Calculated properties

r²SCAN+rVV10 predicts that the nonpolar orthorhombic Pbcn polymorph of HfO2 in which Al occupies 6.25% and Sc occupies 6.25% of the metal sites while vacancies on 3.12% of the O sites maintain electroneutrality (zero pressure, one Hf28Al2Sc2O62 SQS) has an average effective coordination number of O of 2.9 and an average bond distance of O to its bonded neighbors of 2.060 Å.

r²SCAN+rVV10 predicts that La/Nb co-doped tetragonal HfO2 (P42/nmc) with 6.25% La and 6.25% Nb on the cation sites (0% biaxial strain relative to the polar phase's (001) plane, lowest-energy orientation for this phase, one Hf28La2Nb2O64 SQS cell) (remark: the tetragonal cell is distorted, and is tetragonal only on average) has an average effective coordination number of O of 3.1 and an average bond distance of O to its bonded neighbors of 2.123 Å.

r²SCAN+rVV10 predicts that Nb/N co-substituted tetragonal Hf0.5Zr0.5O2 of space group P42/nmc, with Nb on 6.25% of cation sites and N on 3.12% of anion sites (zero pressure, one Hf15Zr15Nb2O62N2 SQS) has an average effective coordination number of O of 3.2, an average bond distance of O to its bonded neighbors of 2.134 Å, an average effective coordination number of N of 2.6 and an average bond distance of N to its bonded neighbors of 2.023 Å.

r²SCAN+rVV10 gives P21/c Hf0.5Zr0.5O2 with 6.25% of the cations replaced by Ba, charge-balanced by O vacancies at 3.12% site concentration (zero pressure, one Hf15Zr15Ba2O62 SQS) an average effective coordination number of O of 3.3 and an average bond distance of O to its bonded neighbors of 2.132 Å.

r²SCAN+rVV10 predicts that polar orthorhombic Hf0.5Zr0.5O2 (space group 29) with cation-site Sr at 9.38% and compensating O vacancies on 4.69% of the O sublattice (zero pressure, one Zr15Hf14Sr3O61 SQS) has an average effective coordination number of O of 3.2 and an average bond distance of O to its bonded neighbors of 2.134 Å.

r²SCAN+rVV10 gives polar orthorhombic (Pca21) ZrO2 with Y on 3.12% of the cation sites, Sc on 3.12% of the cation sites and compensating vacancies on 1.56% of the O sites (stress-free, one quasi-random Zr30YScO63 cell) an average effective coordination number of O of 3.4 and an average bond distance of O to its bonded neighbors of 2.145 Å.

r²SCAN+rVV10 gives wurtzite Zn0.67Mg0.33O with Ce on 4.17% of the cation sites and compensating vacancies on 4.17% of the cation sites (stress-free, one quasi-random Zn28Mg16Ce2O48 cell) an average effective coordination number of O of 3.8 and an average bond distance of O to its bonded neighbors of 1.977 Å.

r²SCAN+rVV10 predicts that polar orthorhombic Hf0.5Zr0.5O2 (space group 29) with cation-site Al at 6.25% and compensating O vacancies on 1.56% of the O sublattice ((001)-oriented film at 0% biaxial strain, single Hf15Zr15Al2O63 special quasirandom structure) has an average effective coordination number of O of 3.3 and an average bond distance of O to its bonded neighbors of 2.113 Å.

r²SCAN+rVV10 predicts that polar orthorhombic (Pca21) Hf0.5Zr0.5O2 with Gd on 6.25% of the cation sites and compensating vacancies on 1.56% of the O sites ((111) film at -3% biaxial strain, one quasi-random Hf15Zr15Gd2O63 cell) has an average effective coordination number of O of 3.4 and an average bond distance of O to its bonded neighbors of 2.119 Å.

r²SCAN+rVV10 predicts that tetragonal (P42/nmc) Hf0.5Zr0.5O2 with Ge on 3.12% of the cation sites (stress-free, one quasi-random Zr16Hf15GeO64 cell) has an average effective coordination number of O of 3.2 and an average bond distance of O to its bonded neighbors of 2.123 Å.

r²SCAN+rVV10 predicts that HfO2 with the monoclinic P21/c structure and dual cation substitution by Sc (9.38%) and P (9.38%) (zero pressure, one Hf26Sc3P3O64 SQS) has an average effective coordination number of O of 2.8 and an average bond distance of O to its bonded neighbors of 2.008 Å.

r²SCAN+rVV10 predicts that Y-substituted Pbca Hf0.5Zr0.5O2 (antipolar orthorhombic), Y/(all cations) = 6.25%, compensating O vacancy site fraction = 1.56% (+2% biaxial strain relative to the polar phase's (111) plane, lowest-energy orientation for this phase, one Hf15Zr15Y2O63 SQS cell) has an average effective coordination number of O of 3.4 and an average bond distance of O to its bonded neighbors of 2.155 Å.